compound  system  theory  remark  result
InGaZnO4 quenched into the amorphous state at 270 K ps⁻¹  H atom (neighbours Ga at 1.56 Å (which has 3 O); nearest O at 2.76 and 2.79 Å) at an O vacancy holding one H (charge 0; as H on metal; the missing O was bonded to 1 In, 1 Ga and 2 Zn; nearest metals Ga at 1.9 Å, Zn at 2.4 Å, Zn at 2.5 Å, In at 2.9 Å and Ga at 3.4 Å)  r2SCAN  a learned potential made the glass; this form is never the stable one in HSE06  Ns↑ − Ns↓ in the atom's PAW sphere 0.001 electrons
a-SiO2 with a surface OH coverage of 4.1 per nm²  reaction OH* + benzotriazole → C6H4N3* + H2O, supercell area of 1.45 nm²  ωB97M-V//r2SCAN+rVV10  r2SCAN+rVV10 missed its lab check on barriers; one patch of a glass that a learned potential made; the slab has a lower form  activation energy from the adsorbed state 1.49 eV; transition-state energy referenced to the reactants at infinite separation 0.06 eV
amorphous HfO2 with 6.7 OH per nm²  reaction [C5H7O2]* + Hf(MeCp)2Me(OMe) → Me* + [C5H7O2]Hf(MeCp)2(OMe)* (Hf(MeCp)2Me(OMe) = methoxo(methyl)bis(methylcyclopentadienyl)hafnium) at a full inhibitor layer of acetylacetone (enol) (bound by Hacac + OH* → C5H7O2* + H2O; 3.3 per nm²), 1.19 nm² cell, gas at 10 Pa  transition-state theory on r2SCAN+rVV10  not checked against measurements; a product has no bond to the surface, and might desorb; an unconfirmed saddle; one patch of a glass that a learned potential made; the product can fall back, so it assumes a further step that takes 1 s; with estimated vibrations  log10 of the net rate per site in s⁻¹ at 150 °C, ignoring competing reactions -21.3; log10 of the net rate per site in s⁻¹ at 250 °C, ignoring competing reactions -18.2; log10 of the net rate per site in s⁻¹ at 350 °C, ignoring competing reactions -17.7